Simulation summary

compound	system	theory	remark	initial-state O 1s core-level binding energy shift relative to the O average in the defect-free film [eV]	initial-state ΔBE(O 1s) vs. the same atom without the defect [eV]
low-density amorphous InGaZnO4 (5.53 g/cm³)	O atom (bonded to 2 In and 1 Zn; 2.87 Å from the defect) at an O vacancy holding one H (charge +1; as H on metal; the missing O was bonded to 2 In and 1 Ga; nearest metals In at 2.0 Å, In at 2.2 Å, Ga at 2.9 Å, Ga at 3.1 Å and Zn at 3.2 Å)	r²SCAN	not checked against measurements; a learned potential made the glass; without the cell's charged background, about 0.2 eV higher per unit of positive charge; with the core hole its sign may differ	0.10	0.09